Computed values

Hf2Zr2Si3GeO16 (space group P-4m2)
functional: PBEsol
ΔE<sub>mix</sub> vs. I-4m2 HfZrSi<sub>2</sub>O<sub>8</sub> and I-4m2 HfZrGe<sub>2</sub>O<sub>8</sub>: 4.581 meV per atom

HfZrSiGeO8 (space group I-4m2)
functional: r²SCAN
remark: doubtful: it includes the strain energy of another functional's geometry
ΔE<sub>mix</sub> vs. I-4m2 HfZrSi<sub>2</sub>O<sub>8</sub> and I-4m2 HfZrGe<sub>2</sub>O<sub>8</sub>: 8.194 meV per atom